Simulation summary

Calculations on Hf on Al's site next to interstitial H in theta-Al2O3 (C2/m) (charge 0, Cs symmetry, local vibrational mode: the highest of 3) with r²SCAN yield a share of the mode's kinetic energy (on the defect's H) of 0.97.
With DD-PBE0 on HSE06 geometries, we obtain for a Pd atom occupying a Ti lattice site in rutile O₂Ti (P4₂/mnm) (charge +2, spin 1, about Cs symmetry, nucleus: O with 3 Ti at 1.93 to 2.10 Å, 2.69 Å from the atom with the most spin) (remark: a lower, rearranged state exists) an isotropic ¹⁷O hyperfine coupling a of -5.74 MHz, an axial ¹⁷O hyperfine coupling b (A∥ = a + 2b) of 3.76 MHz, a quadrupole coupling eQVzz/h of ¹⁷O of -1.73 MHz and a net spin on the atom (in its Voronoi cell) of 0.085 electrons.
Calculations on a PKA on the Ga sublattice of ordered In₀.₅Ga₀.₅As (CuAu-ordered zinc blende structure, bonded to 4 As, 144-atom cell at 0 K, kicked along [-0.75 1 0.93], 65° from pointing at a bonded neighbour, on a line that passes 2.0 Å from the In atom 3.6 Å ahead, one trajectory after a recoil of 8.29 eV) with r2SCAN molecular dynamics yield a distance of the struck atom from its site (at 5.19 fs) of 0.25 Å, a distance of the struck atom from its site (at 7.56 fs) of 0.36 Å, a distance of the struck atom from its site (at 12.4 fs) of 0.58 Å, a distance of the struck atom from its site (at 17.38 fs) of 0.81 Å, a distance of the struck atom from its site (at 27.81 fs) of 1.25 Å and a distance of the struck atom from its site (at 39.04 fs) of 1.70 Å.
With LDA, we obtain for polar orthorhombic (Pca21) Hf0.5Zr0.5O2 with Si on 3.12% of the cation sites and Ce on 3.12% of the cation sites (stress-free, one quasi-random Hf15Zr15SiCeO64 cell) (remark: not checked against measurements) a mean optical permittivity of 5.39.
Calculations on gaseous In2(CH2SiMe3)4(dmae)2 (CH2SiMe3 has SMILES C[Si](C)(C)[CH2-]) (from the crystal with space group C2/c, 2 formula units per primitive cell) with rev-vdW-DF2 yield a dipole moment of 1.43 D, a mean In-O bond length of 2.232 Å, a mean In-C bond length of 2.190 Å and a mean In-N bond length of 2.630 Å.
With HSE06, we obtain for a pair made of an In atom occupying a Hf lattice site and a Lu atom occupying a Hf lattice site in monoclinic HfO₂ (P2₁/c) (net spin 1 μB at charge -1 and 0 μB at charge -2, in a metastable form at charge -2) (remark: one charge is never the lowest (negative U); the pair isn't bound at some charges) a mass-weighted displacement ΔQ between the charge states (-1/-2) of 3.29 amu^½ Å and a largest displacement of an atom between the charge states (-1/-2) of 0.18 Å.
With RPBE ΔSCF on r2SCAN+rVV10 geometries, we obtain for a C atom (in C4H10AlO; bonded to H, O and 2 C) of the adsorbed product of the step AlMe2(OiPr) → AlMe(OiPr)* + Me* on clean (100) surface of TiN (coverage 0.86 per nm²) (remark: its lab check passed, but had no case like this; the program warned about the relaxation's electronic state; the product may have lower forms; the hole is probably overscreened in this small cell) a core-level C 1s binding energy (from the Fermi level, calibrated to one measured line) of 287.46 eV.
Calculations on the gas-phase oxidative addition of HBr to PtCl₂(CO)₂ to form PtHBrCl₂(CO)₂ with CCSD(T)//ωB97X-D3(BJ) (remark: the same calculation in ωB97M-V missed its lab check on activation energies; its basis overbinds saddles with such heavy atoms, so the barrier is probably too low) yield an activation enthalpy at 298 K (from separated reactants, singlet path) of 162.5 kJ/mol.
Calculations on the reaction Ba* + F* + H(Me2amd)(g) → Ba(Me2amd)* + HF(g) (Me2amd = N,N'-dimethylacetamidinate) at a top Ba atom (originally bonded to 7 F) on (111) BaF₂ surface (1.48 nm² cell) with rev-vdW-DF2//r2SCAN+rVV10 (remark: not checked against measurements) yield a reaction energy of the ligand's uptake of 1.36 eV.
Calculations on Cd in solid solution in cubic CoSi₂ (Fm3̄m) (rich limits set by the pure elements or spontaneous vacancies, ignoring other compounds) with r²SCAN (remark: not checked against measurements) yield an equilibrium activation energy of diffusion as an interstitial, from its most stable site (Co-rich) of 4.05 eV and an equilibrium activation energy of diffusion as an interstitial, from its most stable site (Si-rich) of 3.55 eV.
With HISS, we obtain for a pair made of a Mn atom occupying a Ga lattice site and a N vacancy in hexagonal GaN (net spin 5 μB at charge 0 and 4 μB at charge -1) (remark: such barriers missed their lab check, and real ones can be far lower) a classical capture barrier from the configuration-coordinate curves (electron capture at charge 0) of 0.04 eV and a Marcus capture barrier (electron capture at charge 0) of 0.04 eV.
With rev-vdW-DF2, we obtain for an ordered monolayer of the aminosilane C10H12F5NSi (O-H* + R-SiMe2(NMe2) → O-SiMe2R* + HNMe2, R = pentafluorophenyl) on OH-saturated 4H-SiC(0001), each outermost Si carrying one OH (2.44 molecules per nm², 1 per cell) (remark: this kind of calculation missed its lab check; on the hexagonally stacked one of this polytype's two terraces; such changes were mostly too negative; the uncoated slab has two close forms, which differ in work function) a change in work function on coating (the step in the vacuum level, with no band bending) of 0.79 eV.
With r2SCAN+rVV10, we obtain for a neutral B atom on Ga's site in clean GaAs(110) surface (1.35 nm² cell) a Bader charge of the B atom (in the top atomic layer) of 0.13 e, a Bader charge of the B atom (in the second atomic layer) of 0.23 e, a Bader charge of the B atom (in the third atomic layer) of 0.24 e, a Bader charge of the B atom (in the fourth atomic layer) of 0.25 e and a Bader charge of the B atom (in the sixth atomic layer) of 0.25 e.
Calculations on the pre-reactive complex for gas-phase ligand exchange between PtF₆ and Al(CH₃)₂Cl to form PtClF₅ and Al(CH₃)₂F (triplet) with ωB97X-D3(BJ) yield a Pt-F distance (bond that the reaction breaks) of 2.02 Å, a Pt-F Mayer bond order (bond that the reaction breaks) of 0.39, a Al-Cl distance (bond that the reaction breaks) of 2.10 Å, a Al-Cl Mayer bond order (bond that the reaction breaks) of 1.20, a Pt-Cl distance (bond that the reaction forms) of 4.25 Å and a Pt-Cl Mayer bond order (bond that the reaction forms) of 0.00.
With RPBE//r2SCAN+rVV10, we obtain for the etch step (*O)3SiF + Cl2(g) → (*O)2SiClF + *OCl (Cl2 breaking the Si-O back bond) on am-SiO₂ with 4.1 F per nm² of surface (at a site where one Si atom starts bonded to F at 1.56, O at 1.61, O at 1.62, O at 1.63 Å, 1.45 nm² cell) (remark: r2SCAN+rVV10 missed its lab check on barriers; a lower path may exist; a spin crossing wasn't calculated; one patch of a glass that a learned potential made; one site of one small amorphous model; the surface is metastable, as it has a lower form) an activation barrier (from the adsorbed state) of 3.10 eV, a transition-state energy (relative to the separated reactants) of 3.48 eV, a reverse barrier of 3.12 eV and an overall barrier (largest rise from any state to a later one) of 3.48 eV.
With transition-state theory with Eckart tunneling on PW6B95-D3(BJ)//ωB97X-D3(BJ), we obtain for the homogeneous gas-phase protolytic reaction between MoCl₂F₃ and HF producing MoClF₄ and HCl (remark: the same calculation in ωB97M-V missed its lab check on rates) a log10 of the rate constant in cm³ molecule⁻¹ s⁻¹ (100 °C, high-pressure limit) of -14.2, a log10 of the rate constant in cm³ molecule⁻¹ s⁻¹ (200 °C, high-pressure limit) of -14.1, a log10 of the rate constant in cm³ molecule⁻¹ s⁻¹ (300 °C, high-pressure limit) of -14.0 and a log10 of the rate constant in cm³ molecule⁻¹ s⁻¹ (400 °C, high-pressure limit) of -13.9.
With G0W0@ωB97X-D3(BJ)//ωB97X-D3(BJ), we obtain for gaseous InMe3(CO) (name: carbonyltrimethylindium) (remark: not checked against measurements) a binding energy of occupied level 2 (counted from the highest, with levels of like energy grouped) of 12.3 eV, a binding energy of occupied level 3 (counted from the highest, with levels of like energy grouped) of 13.4 eV, a binding energy of occupied level 4 (counted from the highest, with levels of like energy grouped) of 15.4 eV, a binding energy of occupied level 5 (counted from the highest, with levels of like energy grouped) of 17.6 eV, a binding energy of occupied level 6 (counted from the highest, with levels of like energy grouped) of 20.5 eV and a binding energy of occupied level 7 (counted from the highest, with levels of like energy grouped) of 21.1 eV.
Calculations on TiO₂ rutile with mixed substitutional and interstitial B doping (3 Ti-site B and 1 B_i per 16 f.u.) (lowest arrangement found, stress-free, space group P1, the ideal rutile cell's axes a ≤ b) with PBEsol on r2SCAN+rVV10 geometries (remark: not checked against measurements; the rutile cell can't hold a distortion that may lower it) yield a mean Born effective charge of O along a of -2.61 e, a mean Born effective charge of O along b of -2.70 e and a mean Born effective charge of O along c of -3.05 e.
Calculations on an O atom (of a hydroxyl; neighbours Zn at 1.94 Å (which has 4 O), Zn at 2.08 Å (4 O), Zn at 2.26 Å (5 O); H at 0.996 Å; 1.0 Å from the defect) at interstitial H (charge -1; as a hydroxyl; nearest metals Zn at 2.3 Å, Zn at 2.3 Å, Zn at 2.5 Å, Zn at 2.6 Å and Zn at 2.8 Å) in a-InGaZnO (In:Ga:Zn = 2:1:3) with r²SCAN (remark: such values missed their lab check; a learned potential made the glass; metals trap two of the electrons, and in HSE06 such forms are almost never as stable as charge +1; includes a lasting rearrangement of the glass; the sign means little, as η is near 1) yield a quadrupole coupling C_Q of ¹⁷O of 3.99 MHz and a field-gradient asymmetry η of 0.96.
Calculations on the gas-phase dissociative electron attachment e⁻ + Ru(NH2)(hfac)(CO)2 → Ru(hfac)(CO)2 + NH2⁻ (hfac: hexafluoroacetylacetonato) with PBE0-D3(BJ)//ωB97X-D3(BJ) (remark: not checked against measurements) yield a thermochemical threshold energy at 0 K of 1.57 eV.
Calculations on an In atom (neighbours O at 2.03, 2.08, 2.09 and 2.20 Å; nearest metal Zn at 3.10 Å; 2.44 Å from the defect) at an O vacancy (charge +2; the missing O was bonded to 1 In, 1 Ga and 1 Zn; nearest metals Zn at 2.3 Å, In at 2.4 Å, Ga at 2.6 Å, In at 3.0 Å and In at 3.2 Å) in a-InGaZnO (In:Ga:Zn = 2:3:1) with LAK on r2SCAN geometries (remark: such values missed their lab check, which had only other elements; a learned potential made the glass; includes a lasting rearrangement of the glass) yield a quadrupole coupling C_Q of ¹¹⁵In of 654 MHz and a field-gradient asymmetry η of 0.28.
Calculations on an O atom (bonded to 1 In, 1 Ga and 2 Zn; 2.88 Å from the defect) at an O vacancy holding two H (charge +2; as one H on metal and a hydroxyl; the missing O was bonded to 1 In, 1 Ga and 2 Zn; nearest metals Zn at 2.0 Å, Zn at 2.0 Å, In at 2.2 Å, Ga at 2.4 Å and Zn at 3.4 Å) in a-InGaZnO (In:Ga:Zn = 1:1:2) with r²SCAN (remark: such values missed their lab check; a learned potential made the glass) yield a quadrupole coupling C_Q of ¹⁷O of -2.69 MHz and a field-gradient asymmetry η of 0.55.
With PBE0-D3(BJ)/SMD//B3LYP-D4, we obtain for the cleavage of the Si–N bond in the silicon nitride model cluster Si(NHSiH₃)₂(NH₂)-NH₂ by aqueous OH⁻ in the presence of N(CH₃)₄⁺ (3 further explicit waters, etchant at 1 mol/L, its parts already together, associative path) (remark: this method missed its lab check) a Gibbs energy of the reactant complex relative to the separated reactants (25 °C) of 17.4 kJ/mol, a Gibbs energy of the first transition state relative to the separated reactants (Si-O forms, 25 °C) of 51.8 kJ/mol, a Gibbs energy of the first intermediate relative to the separated reactants (adduct, 25 °C) of 25.9 kJ/mol, a Gibbs energy of the second intermediate relative to the separated reactants (adduct, 25 °C) of 13.1 kJ/mol, a Gibbs energy of the third transition state relative to the separated reactants (Si-N breaks, 25 °C) of 17.8 kJ/mol and a Gibbs energy of the product complex relative to the separated reactants (25 °C) of -52.6 kJ/mol.
With B2GP-PLYP-D3(BJ)//ωB97X-D3(BJ), we obtain for the gas-phase dissociative electron attachment e⁻ + MgCp(SiH3) → MgCp⁻ + SiH3 (remark: not checked against measurements) a thermochemical threshold energy at 0 K of 1.65 eV.
Calculations on a C atom (in a molecule with no bond to the surface; bonded to 2 H, N and C; C-N 1.46 Å, C-C 1.53 Å; one of 5 alike) of intact adsorbed Ta(NtBu)(NEt2)3 on β-Si₃N₄(0001) slab terminated by 6.0 NH₂ and 6.0 NH per square nanometer of surface (coverage 0.67 per nm²) with r2SCAN ΔSCF on r2SCAN+rVV10 geometries (remark: not checked against measurements) yield a core-level C 1s binding-energy shift (relative to C bonded to 2 H, N and C in gaseous Ta(NtBu)(NEt2)3, a mean over 6 such atoms) of -0.57 eV, an initial-state part of the C 1s shift (relative to C bonded to 2 H, N and C in gaseous Ta(NtBu)(NEt2)3, a mean over 6 such atoms) of 0.00 eV and a final-state (screening) part of the C 1s shift (relative to C bonded to 2 H, N and C in gaseous Ta(NtBu)(NEt2)3, a mean over 6 such atoms) of -0.57 eV.
With CCSD(T) with measured sublimation enthalpies and rev-vdW-DF2's formation energy of the solid, we obtain for the reaction WOCl4(g) + 5 SiH4(g) → WSi2(s) + 2 SiCl2(g) + SiO(g) + 10 H2(g) a reaction enthalpy at 298 K of 0.24 eV.
With DD-PBE0 on r2SCAN+rVV10 geometries, we obtain for a NaCl-type MgO–ZnO superlattice with (110) orientation (2 and 1 cation planes in turn, stress-free, space group Immm) (remark: not checked against measurements) a calculated band gap of 5.74 eV.
With r2SCAN on HSE06 geometries, we obtain for Ta on Ga's site in β-Ga2O3 (C2/m) (charge +1, spin 1/2, on the Ga site with 6 O at a mean 2.00 Å, about Cs symmetry) (remark: sensitive to the k-mesh) a net spin on all the Ga atoms of 0.08 electrons, a net spin on all the O atoms of 0.24 electrons and a net spin on all the Ta atoms of 0.67 electrons.
Calculations on a pair made of a Ga atom occupying a Zr lattice site and a N atom occupying an O lattice site in monoclinic O₂Zr (P2₁/c) (charge +1, spin 1/2, on the O site with 3 Zr at a mean 2.09 Å, about C1 symmetry, nucleus: O with 3 Zr at 2.03 to 2.19 Å, 2.84 Å from the atom with the most spin) with PBEsol on HSE06 geometries (remark: this charge is never the stable one) yield an isotropic ¹⁷O hyperfine coupling a of -5.93 MHz, an axial ¹⁷O hyperfine coupling b (A∥ = a + 2b) of -4.13 MHz, a quadrupole coupling eQVzz/h of ¹⁷O of 0.59 MHz and a net spin on the atom (in its Voronoi cell) of 0.026 electrons.
Calculations on Al(CH₃)₃* → Al(CH₃)₂* + CH₃* over IrAl(110) terminated by Al and Ir, Cl precoverage 7.8 nm⁻² (1.02 nm² cell) with harmonic transition-state theory on optB88-vdW//rev-vdW-DF2 (remark: the same calculation in rev-vdW-DF2 missed its lab check on clean surfaces' barriers; the layer rearranges into a higher form than its reference, and a lower one may exist; any barrier to entering the layer is left out; only an estimate, as no saddle converged) yield a log10 of the reaction probability per collision from the gas (300 °C, if the layer doesn't block it) of -0.8.
With PBEsol, we obtain for random substitution of iridium by gallium in cubic Ir (Fm3̄m) (2.9 per 100 lattice sites) a density of states at the Fermi level of 0.88 states/(eV atom).
With RPBE on r2SCAN+rVV10 geometries, we obtain for FE Hf₀.₅Zr₀.₅O₂(111) (Pca2_1) between (111)-oriented iridium plates with no voltage across them (6 cation planes thick, ordered alloy, fcc Ir strained to fit the film, abrupt single-domain model, polarization counted from cubic fluorite, with 1/2 N added for each outermost cation at its top interface) (remark: not checked against measurements; such voltages were far off in lab checks, mostly with the wrong sign) a built-in voltage (top electron barrier minus bottom, at zero displacement field) of 0.33 V.